Computed values

- orthorhombic lanthanum zinc phosphide (La4Zn5P) in Pmmn: r²SCAN mean atomic volume 25.2 Å3/atom
- monoclinic KBa5Hf4RuTcO18 in P2/m: HSE06 maximum atomic magnetic moment μ_max 1.72 μ_B, magnetic polarization J 0.00 T, energy advantage of parallel spin alignment over the best alternative arrangement -31 meV per magnetic atom
- rhombohedral magnesium vanadium oxide (MgVO2) in R-3m: r²SCAN mean atomic volume 9.5 Å3/atom
- tetragonal molybdenum iron boride (Mo2FeB2) in P4/mbm: r²SCAN maximum atomic magnetic moment μ_max 2.55 μ_B, magnetic polarization J 0.00 T, modulus of the electron spin polarization P(EF) 0.00 %, energy advantage of parallel spin alignment over the best alternative arrangement -88 meV per magnetic atom